With DFT-r2SCAN, we obtain for NdNi₄B [P6/mmm] a mean screening shift of Ni 2p3/2 of -0.20 eV.